formula & symmetry & functional & calculated lowest direct bandgap [eV] \\
\hline
SnMg2SiN4 & #82 & r2SCAN & 2.955 \\